First-principles data

Within PBEsol+D3(BJ), LaCuAl2Ga (I4mm) is found to have an E_form of -0.54 eV/atom.
Within r2SCAN meta-GGA, CsTl2InCl6 (R3, #146) is found to have an E_form of -1.50 eV/atom.